r2SCAN+rVV10 predicts that a CaZn2P2(0001) [P-3m1]/OsSi(100) [P213] stack has a W_sep of 2.02 J/m2, a shortest distance across the interface of 2.32 angstrom and an interface dipole barrier of -0.45 eV. r2SCAN+rVV10 with HSE06 band edges predicts that AgGaS2(110) [I-42d]/Zr2N2S(0001) [P63/mmc] has a barrier height for holes going from AgGaS2 to Zr2N2S of 0.09 eV and a barrier height for electrons going from Zr2N2S to AgGaS2 of 0.93 eV. r2SCAN+rVV10 with HSE06 band edges predicts that AlSb(110) [F-43m]/PtS(100) [P42/mmc] has a barrier height for holes going from AlSb to PtS of 0.63 eV and a barrier height for electrons going from PtS to AlSb of 0.61 eV. r2SCAN+rVV10 with HSE06 band edges gives HfS3(001) [P21/m]/BaTiO3(110) [P4mm] a barrier height for holes going from HfS3 to BaTiO3 of 0.47 eV and a barrier height for electrons going from BaTiO3 to HfS3 of -0.87 eV.